{"compound": "Cu₂Rb₂STe", "space_group": "Amm2, #38", "system": "Sb dopant on a S site (Sb_{S}), 1 in 6", "method": "r²SCAN+D3(BJ)-ATM", "calculated largest gap near EF [eV]": 1.214, "calculated energy gap between occupied and unoccupied states [eV]": 0.225}
{"compound": "GaYMgS₄", "space_group": "Imma, #74", "system": "neutral S vacancy (V_{S}) (next to 1 Ga, 1 Mg and 2 Y), 28-atom cell", "method": "HSE06", "calculated largest gap near EF [eV]": 1.006, "calculated energy gap between occupied and unoccupied states [eV]": 1.006}
{"compound": "NbSeO₅", "space_group": "P1, #1", "method": "HSE06", "calculated largest gap near EF [eV]": 4.195, "calculated energy gap between occupied and unoccupied states [eV]": 4.195}
{"compound": "WSc₂Ba₃O₉", "space_group": "P3̄m1, #164", "method": "optB88-vdW", "calculated largest gap near EF [eV]": 2.553, "calculated energy gap between occupied and unoccupied states [eV]": 2.553}
{"compound": "Zn₂Cd₃MgO₆", "space_group": "Cm, #8", "system": "In dopant on a Cd site (In_{Cd}) (site 1 of 3), 1 in 6", "method": "HSE06", "calculated largest gap near EF [eV]": 1.296, "calculated energy gap between occupied and unoccupied states [eV]": 0.000}
{"compound": "HfGe₂SiO₈", "space_group": "C2/m, #12", "system": "neutral O vacancy (V_{O}) (next to 2 Ge and 1 Si), 24-atom cell", "method": "HSE06", "calculated largest gap near EF [eV]": 3.286, "calculated energy gap between occupied and unoccupied states [eV]": 3.286}
{"compound": "CrAl", "space_group": "Fd-3m", "system": "Fe substituting for Cr, 1 in 16", "method": "GGA-PBEsol", "remark": "doubtful: the moment doesn't fit the electron count, so bands are partly filled on this k-mesh", "calculated largest gap near EF [eV]": 0.390}
{"compound": "ordered Hf₀.₇₅Ti₀.₂₅Se₂", "space_group": "P3̄m1, #164", "method": "r²SCAN", "calculated largest gap near EF [eV]": 0.280, "calculated energy gap between occupied and unoccupied states [eV]": 0.280}
{"compound": "Ruddlesden-Popper ZrBa₂O₄", "space_group": "I4/mmm, #139", "system": "Hf dopant on a Ba site (Hf_{Ba}), 1 in 10", "method": "N12-SX", "remark": "doubtful: the moment doesn't fit the electron count, so bands are partly filled on this k-mesh", "calculated largest gap near EF [eV]": 4.704, "calculated energy gap between occupied and unoccupied states [eV]": 0.000, "total magnetic moment per cell [μB]": 1.498, "largest local spin magnetic moment μ_spin [μB]": 0.104}
{"compound": "CsYbCl3", "space_group": "R-3m", "system": "Rb substituting for Cs, 1 in 7", "method": "HSE06", "calculated largest gap near EF [eV]": 2.985, "calculated energy gap between occupied and unoccupied states [eV]": 2.985}
{"compound": "ZrMg₂O₄", "space_group": "I4₁/amd, #141", "system": "F dopant on an O site (F_{O}), 1 in 16", "method": "HSE06", "calculated largest gap near EF [eV]": 3.846, "calculated energy gap between occupied and unoccupied states [eV]": 1.648, "total magnetic moment per cell [μB]": 1, "largest local spin magnetic moment μ_spin [μB]": 0.224}
{"compound": "Ga₄PAs₂Sb", "space_group": "P4̄2m, #111", "system": "Se dopant on an As site (Se_{As}), 1 in 8", "method": "HSE06", "calculated largest gap near EF [eV]": 0.758, "calculated energy gap between occupied and unoccupied states [eV]": 0.000}
{"compound": "Zn₃S₂Se", "space_group": "P31m, #157", "method": "CAM-B3LYP", "calculated largest gap near EF [eV]": 5.610, "calculated energy gap between occupied and unoccupied states [eV]": 5.610}
{"compound": "InGaSSe", "system": "sheet", "method": "HSE03", "calculated largest gap near EF [eV]": 2.111, "calculated energy gap between occupied and unoccupied states [eV]": 2.111}
{"compound": "BiGaTe₂", "space_group": "R3̄m, #166", "system": "S dopant on a Te site (S_{Te}), 1 in 14", "method": "LDA", "remark": "doubtful: the result may owe much to the strain of another method's geometry", "calculated largest gap near EF [eV]": 0.449, "calculated energy gap between occupied and unoccupied states [eV]": 0.449}
{"compound": "HCuOF", "space_group": "P2₁/c, #14", "method": "r²SCAN+D4", "remark": "doubtful", "calculated largest gap near EF [eV]": 1.868}